Formula & Symmetry & Case & Functional & Remark & m_e* [m0] \\
\hline
SrSnZr2O6 & No. 146 & at p = 16 GPa & DFT-PBEsol & - & 0.66 \\
CsHgScF6 & No. 149 & with the lattice vectors of CsHgGaF6 & DFT-HSE06 & - & 0.85 \\
KTlZn2P2 & No. 164 & - & DFT (LDA) & - & 0.30 \\
Pb2HfS4 & No. 55 & - & DFT-r2SCAN & doubtful & 0.56 \\
tetragonal CsPbBr3 & - & uniaxially strained by -3% along [001], zero transverse strain & DFT (LDA) & doubtful: the result may have an error that comes from the set-up or the analysis & 0.25 \\
F & No. 69 & - & rev-vdW-DF2 & - & 1.58 \\
MgCdZnSe2S & No. 1 & P1 atomic arrangement with 56% mixed pairs & DFT-r2SCAN & - & 0.17 \\
Al7As4Sb3 & No. 146 & uniaxially strained by +2.4% along [0001], zero transverse strain & DFT-HSE06 & - & 0.32 \\